Calculated properties

We ran r2SCAN on an O atom (neighbours Ga at 1.85 Å (which has 4 O), Ga at 1.92 Å (4 O), In at 2.10 Å (6 O); 2.37 Å from the defect) at interstitial H (charge -1; as H on metal; nearest metals Ga at 1.7 Å, Zn at 1.8 Å, Zn at 2.3 Å, Ga at 2.4 Å and Ga at 3.5 Å) in amorphous 1:1:2 indium-gallium-zinc oxide (remark: not checked against measurements; a learned potential made the glass; usually not the lowest form at this charge; without the cell's charged background, about 0.2 eV higher per unit of positive charge; with the core hole its sign may differ) and found that its initial-state O 1s binding-energy shift (relative to its element's mean in the defect-free film) is -0.36 eV and its initial-state O 1s binding-energy shift (relative to the same atom without the defect) is -0.59 eV.
When an O atom (bonded to 1 In and 2 Ga; 1.53 Å from the defect) at an O vacancy with one H 4.4 Å away (charge +1; as H on metal; the missing O was bonded to 1 In and 2 Ga; the metals nearest to the vacant site are Ga at 2.1 Å, Ga at 2.5 Å, In at 2.7 Å, In at 3.1 Å and Ga at 3.2 Å) in amorphous In-Ga oxide (In:Ga = 2:1) is calculated with r2SCAN (remark: not checked against measurements; a learned potential made the glass; without the cell's charged background, about 0.2 eV higher per unit of positive charge; with the core hole its sign may differ), the initial-state O 1s binding-energy shift (relative to its element's mean in the defect-free film) is 0.17 eV and the initial-state O 1s binding-energy shift (relative to the same atom without the defect) is 0.64 eV.
When an O atom (bonded to 4 In and 1 Zn; to 3 In and 1 Zn without the defect; 2.93 Å from the defect) at interstitial H (charge -1; as H on metal; nearest metals In at 1.8 Å, In at 1.9 Å, In at 3.0 Å, In at 3.4 Å and Zn at 3.7 Å) in a-In-Zn-O (cation ratio In:Zn = 2:1) is calculated with r2SCAN (remark: not checked against measurements; a learned potential made the glass; usually not the lowest form at this charge; includes a lasting rearrangement of the glass; without the cell's charged background, about 0.2 eV higher per unit of positive charge; with the core hole its sign may differ), the initial-state O 1s binding-energy shift (relative to its element's mean in the defect-free film) is -0.02 eV and the initial-state O 1s binding-energy shift (relative to the same atom without the defect) is 0.28 eV.
When an O atom (bonded to 3 Ga; 2.85 Å from the defect) at interstitial H (charge +1; as a hydroxyl; nearest metals Zn at 2.3 Å, Ga at 2.4 Å, Zn at 2.5 Å, Ga at 2.7 Å and Ga at 3.2 Å) in a-Ga-Zn-O (cation ratio Ga:Zn = 2:1) is calculated with r2SCAN (remark: not checked against measurements; a learned potential made the glass; includes a lasting rearrangement of the glass; without the cell's charged background, about 0.2 eV higher per unit of positive charge; with the core hole its sign may differ), the initial-state O 1s binding-energy shift (relative to its element's mean in the defect-free film) is 0.56 eV and the initial-state O 1s binding-energy shift (relative to the same atom without the defect) is -0.01 eV.
When an O atom (bonded to 1 In, 1 Ga and 1 Zn; 3.23 Å from the defect) at interstitial H (charge -1; as a hydroxyl; nearest metals Ga at 2.3 Å, Ga at 2.6 Å, Zn at 2.6 Å, Ga at 2.7 Å and In at 2.9 Å) in amorphous In-Ga-Zn oxide (In:Ga:Zn = 3:2:1) is calculated with r2SCAN (remark: not checked against measurements; a learned potential made the glass; it may ionize in a larger cell; metals trap two of the electrons, and in HSE06 such forms are almost never as stable as charge +1; without the cell's charged background, about 0.2 eV higher per unit of positive charge; with the core hole its sign may differ), the initial-state O 1s binding-energy shift (relative to its element's mean in the defect-free film) is -0.24 eV and the initial-state O 1s binding-energy shift (relative to the same atom without the defect) is 0.03 eV.
When an O atom (bonded to 3 Ga; 2.05 Å from the defect) at interstitial H (charge +1; as a hydroxyl; nearest metals Ga at 2.3 Å, Ga at 2.4 Å, Ga at 2.7 Å, Ga at 2.9 Å and Ga at 3.1 Å) in a-Ga-Zn-O (cation ratio Ga:Zn = 5:1) is calculated with r2SCAN (remark: not checked against measurements; a learned potential made the glass; without the cell's charged background, about 0.2 eV higher per unit of positive charge; with the core hole its sign may differ), the initial-state O 1s binding-energy shift (relative to its element's mean in the defect-free film) is 0.25 eV and the initial-state O 1s binding-energy shift (relative to the same atom without the defect) is 0.18 eV.
We ran r2SCAN on an O atom (bonded to 1 In, 1 Ga and 2 Zn; to 1 In, 1 Ga and 1 Zn without the defect; 2.68 Å from the defect) at an O vacancy (charge 0; the missing O was bonded to 1 In and 2 Ga; nearest metals Ga at 1.1 Å, Ga at 1.7 Å, In at 2.6 Å, In at 3.0 Å and Zn at 3.3 Å) in amorphous 2:1:1 indium-gallium-zinc oxide (remark: not checked against measurements; a learned potential made the glass; with the core hole its sign may differ) and found that its initial-state O 1s binding-energy shift (relative to its element's mean in the defect-free film) is -0.07 eV and its initial-state O 1s binding-energy shift (relative to the same atom without the defect) is 0.00 eV.
We ran r2SCAN on an O atom (bonded to 3 In; 2.97 Å from the defect) at an O vacancy holding one H (charge -1; as H on metal; the missing O was bonded to 2 In, 1 Ga and 1 Zn; nearest metals In at 1.7 Å, Zn at 2.2 Å, Ga at 2.3 Å, In at 3.1 Å and Ga at 3.4 Å) in amorphous 2:3:1 indium-gallium-zinc oxide (remark: not checked against measurements; a learned potential made the glass; it may ionize in a larger cell; metals trap two of the electrons, and in HSE06 such forms are almost never as stable as charge +1; without the cell's charged background, about 0.2 eV higher per unit of positive charge; with the core hole its sign may differ) and found that its initial-state O 1s binding-energy shift (relative to its element's mean in the defect-free film) is -0.43 eV and its initial-state O 1s binding-energy shift (relative to the same atom without the defect) is 0.01 eV.
When an O atom (bonded to 3 In; 2.93 Å from the defect) at interstitial H (charge +1; as a hydroxyl; nearest metals Zn at 2.5 Å, In at 2.6 Å, In at 2.6 Å, In at 2.7 Å and In at 3.1 Å) in a-In-Zn-O (cation ratio In:Zn = 1:1) is calculated with r2SCAN (remark: not checked against measurements; a learned potential made the glass; includes a lasting rearrangement of the glass; without the cell's charged background, about 0.2 eV higher per unit of positive charge; with the core hole its sign may differ), the initial-state O 1s binding-energy shift (relative to its element's mean in the defect-free film) is -0.19 eV and the initial-state O 1s binding-energy shift (relative to the same atom without the defect) is -0.20 eV.
When an O atom (bonded to 4 In; 3.84 Å from the defect) at an O vacancy (charge +2; the missing O was bonded to 4 In; nearest metals In at 2.3 Å, In at 2.5 Å, In at 2.5 Å, In at 2.7 Å and In at 3.7 Å) in amorphous In2O3 is calculated with r2SCAN (remark: not checked against measurements; a learned potential made the glass; without the cell's charged background, about 0.2 eV higher per unit of positive charge; with the core hole its sign may differ), the initial-state O 1s binding-energy shift (relative to its element's mean in the defect-free film) is 0.25 eV and the initial-state O 1s binding-energy shift (relative to the same atom without the defect) is -0.05 eV.
When an O atom (bonded to 3 Ga; 2.69 Å from the defect) at an O vacancy holding one H (charge +1; as H on metal; the missing O was bonded to 3 Ga; nearest metals Ga at 1.8 Å, Ga at 2.0 Å, Ga at 2.1 Å, Ga at 3.1 Å and Ga at 3.6 Å) in amorphous In-Ga oxide (In:Ga = 1:5) is calculated with r2SCAN (remark: not checked against measurements; a learned potential made the glass; without the cell's charged background, about 0.2 eV higher per unit of positive charge; with the core hole its sign may differ), the initial-state O 1s binding-energy shift (relative to its element's mean in the defect-free film) is -0.25 eV and the initial-state O 1s binding-energy shift (relative to the same atom without the defect) is -0.11 eV.
When an O atom (bonded to 1 Ga and 3 Zn; 3.37 Å from the defect) at an O vacancy (charge 0; the missing O was bonded to 2 Ga and 1 Zn; nearest metals Zn at 1.5 Å, Ga at 1.9 Å, Ga at 2.4 Å, Zn at 3.2 Å and Zn at 3.4 Å) in a-Ga-Zn-O (cation ratio Ga:Zn = 1:2) is calculated with r2SCAN (remark: not checked against measurements; a learned potential made the glass; with the core hole its sign may differ), the initial-state O 1s binding-energy shift (relative to its element's mean in the defect-free film) is 0.45 eV and the initial-state O 1s binding-energy shift (relative to the same atom without the defect) is 0.20 eV.